Simulation summary

F adatom on Mo(321) was studied in detailed balance with unit sticking on RPBE//rev-vdW-DF2 (remark: the same calculation in rev-vdW-DF2 missed its lab check on binding energies), where its log10 of the thermal desorption rate constant k_des in s⁻¹ at 200 °C equals -41.9, its log10 of the thermal desorption rate constant k_des in s⁻¹ at 300 °C equals -32.1 and its log10 of the thermal desorption rate constant k_des in s⁻¹ at 400 °C equals -25.1.

SiHBr3 adsorbed on Si-terminated TaSi2(10-12) was studied in detailed balance with unit sticking on rev-vdW-DF2 (remark: this method missed its lab check on binding energies), where its log10 of the thermal desorption rate constant k_des in s⁻¹ at 200 °C equals 12.1, its log10 of the thermal desorption rate constant k_des in s⁻¹ at 300 °C equals 12.9 and its log10 of the thermal desorption rate constant k_des in s⁻¹ at 400 °C equals 13.3.